We ran PBEsol on Sc2TeS [R3m] (remark: doubtful: the average over energy may be far from the value at the Fermi level itself, and can even change the other way) and found that its density of states within about 0.4 eV of the Fermi level is 0.361 states/eV per atom. We ran TM on trigonal La3O8 [P-31m, no. 162] and found that its density of states within about 0.4 eV of the Fermi level is 1.554 states/eV per atom. We ran r²SCAN on a Mo-for-Zr substitution (site 1 of 2) in hexagonal ScHfZr6 [P-6m2, no. 187] (1-in-18 replacement) (remark: doubtful) and found that its substitution energy is 1.13 eV. When a Cl-for-O substitution in cubic antiperovskite Ba3SnO (1-in-8 replacement) is calculated with PBEsol, the computed gap between filled and empty levels is 0.000 eV. When a Sb-for-Te substitution (site 4 of 4) in orthorhombic TiGeTe4 [Cmc21, no. 36] (1-in-24 replacement) is calculated with rVV10, the computed gap between filled and empty levels is 0.000 eV. We ran PBEsol on a Ge-for-In substitution (14-fold site) in rhombohedral Ca4MgIn3 [R-3m, no. 166] (1-in-12 replacement) and found that its density of states within about 0.4 eV of the Fermi level is 0.479 states/eV per atom. We ran HSE06 on scheelite lithium lutetium fluoride and found that its lattice constant a is 5.138 Å, its lattice constant c is 10.57 Å, its density is 6.136 g/cm³, its mean distance to the nearest neighbour is 1.947 Å and its shortest distance between two atoms is 1.894 Å. Experiment gives it a = 5.126, c = 10.53 Å (scheelite, single crystal) and a density of 6.19 g/cm³ (scheelite, single crystal). We ran PET-MAD-S 1.6 (machine-learned potential) on rhombohedral SrCaSn6 [R-3m, no. 166] and found that its elastic constant C44 is 13.04 GPa, its Poisson's ratio (Hill average) is 0.306, its longitudinal speed of sound in a polycrystal is 2.962 km/s, its transverse speed of sound in a polycrystal is 1.566 km/s and its elastic Debye temperature is 170.6 K. When a Pt-for-Ni substitution in hexagonal Ni2PTe2 [P63/mmc, no. 194] (1-in-12 replacement) is calculated with r²SCAN+rVV10, the substitution energy is 0.00 eV. We ran HSE06+D3(BJ) on a sheet of TaWMo3S10 [Cm] (1 layer) (remark: doubtful: it includes the strain energy of another functional's geometry) and found that its formation energy is -0.94 eV per atom. We ran PBEsol on a B-for-Zn substitution in zincblende zinc sulfide (1-in-27 replacement) (remark: doubtful) and found that its net spin moment of the cell is 0.247 μB and its largest spin moment on one atom is 0.029 μB. When triclinic Ca9In4N [P-1, no. 2] is calculated with r²SCAN+SOC, the density of states within about 0.4 eV of the Fermi level is 0.634 states/eV per atom. When a (100) thin film of WMoCr (slab thickness of about 9 Å, indexed in the ordered cell, Cr atoms nearest the surface replaced with Fe) is calculated with PBEsol, the computed band gap is 0.00 eV. We ran PBEsol on a F-for-C substitution in monoclinic Zr2C (dizirconium carbide) [C2/m, no. 12] (1-in-12 replacement) and found that its density of states within about 0.4 eV of the Fermi level is 0.600 states/eV per atom. We ran vdW-DF3-opt2 on the rhombohedral Ge9C(11-20) surface [R3m, no. 160] (7.8 Å thick layer) (remark: doubtful: it includes the strain energy of another functional's geometry) and found that its surface energy is 0.91 J/m². We ran SevenNet-0 (machine-learned potential) on the monoclinic Mg2Nb2O7(010) surface [C2/m, no. 12] (4.4 Å thick layer) and found that its surface energy is 0.77 J/m². We ran r²SCAN on the tetragonal Nb5In(110) surface [P4/mmm, no. 123] (4.8 Å thick layer) and found that its density of states within about 0.2 eV of the Fermi level is 1.344 states/eV per atom. When hexagonal CsMnBr3 (cesium manganese bromide) [P63/mmc, no. 194] is calculated with HSE06 (remark: not the ground state), the lattice constant a is 7.777 Å, the lattice constant c is 6.606 Å, the density is 4.103 g/cm³, the mean distance to the nearest neighbour is 2.938 Å and the shortest distance between two atoms is 2.699 Å. Measurements on it find a = 7.609 Å (CsNiCl3 type) and a density of 4.34 g/cm³ (CsNiCl3 type, X-ray density). When Co2Pd2Ni5 [C2/m] is calculated with r²SCAN+rVV10, the density of states within about 0.4 eV of the Fermi level is 0.964 states/eV per atom, the spin polarisation near the Fermi level is -73.33 % and the largest spin moment on one atom is 2.080 μB. When the tetragonal In2SnS(110) surface [I-42d, no. 122] (8.8 Å thick layer) is calculated with PBEsol, the electron affinity is 3.91 eV. When a neutral In-on-Al antisite (site 2 of 2) in InAlN2 [Pmn21] (32-atom cell) is calculated with r²SCAN, the mean outward shift of the defect site's first shell of neighbours is 0.183 Å and the largest shift of a host atom is 0.228 Å. When the tetragonal VPd2Zn(110) surface [P4/mmm, no. 123] (5.8 Å thick layer) is calculated with r²SCAN, the density of states within about 0.2 eV of the Fermi level is 0.846 states/eV per atom. When a neutral Sn vacancy (site 1 of 3) in Sn3Ge4C [P3m1] (32-atom cell) is calculated with r²SCAN, the density of states within about 0.4 eV of the Fermi level is 0.194 states/eV per atom. We ran vdW-DF3-opt2 on a Pt-for-Pd substitution in tetragonal PdAuAgIn [I-4m2, no. 119] (1-in-8 replacement) and found that its density of states within about 0.4 eV of the Fermi level is 0.362 states/eV per atom.